According to BEEF-vdW, a neutral vacant N site (next to 1 Cr and 5 Ti) in monoclinic CCrN$_{4}$Ti$_{4}$ (C2/m) (cell size N$_{atoms}$ = 30) (remark: not the ground state) has a DOS within ~0.4 eV of E$_{F}$ of 0.433 states/eV per atom, a spin polarization near the Fermi level of 0.12 %, a net μ$_{spin}$ per cell of 4.881 Bohr magnetons and a largest atomic spin magnetic moment of 2.009 Bohr magnetons.
At the r²SCAN+SOC level, a neutral Ti-on-Ta antisite in rhombohedral Mo$_{4}$NbTa$_{2}$Ti (R$\bar{3}$m) (cell size N$_{atoms}$ = 32) shows a DOS within ~0.4 eV of E$_{F}$ of 1.020 states/eV per atom.
According to HSE06, tetragonal NbZn (P4/nmm) has a DOS within ~0.4 eV of E$_{F}$ of 0.666 states/eV per atom.
At the PBEsol level, a Cd-for-Al substitution in tetragonal AlCaGa$_{3}$ (I4mm) (substituted fraction x = 1/9) shows a DOS within ~0.4 eV of E$_{F}$ of 0.262 states/eV per atom.
According to HSE06, a neutral vacant In site in tetragonal In$_{2}$Ti$_{9}$Zn (P4/mmm) (cell size N$_{atoms}$ = 24) has a DOS within ~0.4 eV of E$_{F}$ of 0.911 states/eV per atom.
According to r²SCAN+SOC, monoclinic CuHf$_{3}$Zn$_{8}$ (Cm) has a DOS within ~0.4 eV of E$_{F}$ of 0.572 states/eV per atom.
According to rVV10, TaWMo2Se8 (Cm) has a DOS within ~0.4 eV of E$_{F}$ of 0.351 states/eV per atom.
According to optPBE-vdW, a neutral Sc-on-Ti antisite in cubic O$_{12}$ScSr$_{4}$Ti$_{3}$ (Im$\bar{3}$m) (cell size N$_{atoms}$ = 40) has a DOS within ~0.4 eV of E$_{F}$ of 0.467 states/eV per atom.